Computed values

Co3 Sc2 Si1 [P6₃/mmc]; DFT (r2SCAN); rms displacement along one axis at 0 K (Sc): 0.045 Å; rms displacement along one axis at 0 K (Co): 0.040 Å; rms displacement along one axis at 0 K (Si): 0.048 Å